crystal, space group, method, remark, ΔH_mix relative to VC (P6̄m2) and WC (P6̄m2) [meV per atom]
VWC2, Imm2, r²SCAN-L, doubtful: it includes the strain energy of another functional's geometry, 25.45